Calculated properties

When NpSbSe$_4$ (C2/m) is calculated with r²SCAN+rVV10, the average net Bader charge per Np atom is 1.87 e, the average net Bader charge per Sb atom is 1.10 e and the average net Bader charge per Se atom is -0.74 e.
When C$_{17}$H$_{17}$NO$_3$ (P2$_1$/m) is calculated with r²SCAN+rVV10 shifted to the HSE06 gap, the n$_∞$ is 1.84, the optical dielectric constant is 3.37, the index of refraction at 589 nm is 1.92, the double refraction at long wavelengths is 0.502, the double refraction for 589 nm light is 0.612 and the constringence is 11.
We ran r²SCAN with spin–orbit coupling on Ti3VGa2 (Cmmm) and found that its spin part of the magnetisation is 0.08 T.
When K$_2$ZrF$_6$ (Cmcm) is calculated with r²SCAN, the m*$_h$,b is 9.8 m0 and the m$_h$* (∥ a) is 12 m0.
When C$_4$H$_{14}$Cl$_2$N$_2$O$_6$Zn (C2/c) is calculated with r²SCAN+rVV10, the EFG tensor eigenvalue V$_{zz}$ for N is 2.79 ×10²¹ V/m², the N quadrupolar asymmetry parameter η$_Q$ is 0.44, the magnitude of the N quadrupole coupling constant is 1.38 MHz, the highest NQR transition frequency for N is 1.19 MHz, the EFG tensor eigenvalue V$_{zz}$ for Zn is 3.17 ×10²¹ V/m² and the Zn quadrupolar asymmetry parameter η$_Q$ is 0.68.
We ran r²SCAN on Sr$_3$Pt$_4$Ga$_7$ (C2/m) and found that its real dielectric function ε$_1$(633 nm) is -10 and its optical dielectric constant (imaginary part, 633 nm) is 19.
We ran r²SCAN on the Mössbauer hyperfine parameters of 119Sn in MgAu$_8$Sn$_2$ (Immm) and found that its Sn isomer shift δ (vs. CaSnO$_3$ or SnO$_2$) is 2.43 mm/s, its quadrupole splitting ΔE$_Q$ of Sn is 0.28 mm/s, its EFG tensor eigenvalue V$_{zz}$ for Sn is -3.30 ×10²¹ V/m² and its Sn quadrupolar asymmetry parameter η$_Q$ is 0.49.
We ran r²SCAN on HfPdAg (I4mm) and found that its volume-normalised absorption cross-section of a small spherical particle in water over 400–700 nm is 13 μm²/μm³ and its volume-normalised absorption cross-section of a small spherical particle in water over 700–1350 nm is 7.0 μm²/μm³.
When Zn$_4$(C$_2$O$_4$)(PO$_4$)$_2$·2H$_2$O (P2$_1$/c) is calculated with r²SCAN+rVV10, the density of states effective mass for electrons is 14 m0, the conduction band effective density of states N$_c$ at 300 K is 1.3e+21 per cm³, the energy separation between the two lowest conduction bands is 0.00 eV, the effective mass of holes is 4.4 m0, the hole DOS mass m$_{dh}$ is 5.0 m0 and the effective density of states at the valence band edge at 300 K is 2.8e+20 per cm³.
When Fe2Pd5Pt (Pbam) is calculated with r²SCAN, the enthalpy of formation is -0.18 eV atom⁻¹.
We ran r²SCAN on TbRuSi (Pnma) and found that its modulus of rigidity (G) is 56.1 GPa, its elastic modulus (E) is 148 GPa, its Poisson ratio is 0.32, its crystallographic density D$_x$ is 8.92 g/cm3, its bulk modulus under hydrostatic loading is 138 GPa and its A^U is 0.72.
We ran r²SCAN on AgW$_3$O$_9$F (Cc) and found that its density of states effective mass for electrons is 8.1 m0, its conduction band effective density of states N$_c$ at 300 K is 5.8e+20 per cm³, its energy separation between the two lowest conduction bands is 0.00 eV, its effective mass of holes is 5.1 m0, its hole DOS mass m$_{dh}$ is 10 m0 and its effective density of states at the valence band edge at 300 K is 8.1e+20 per cm³.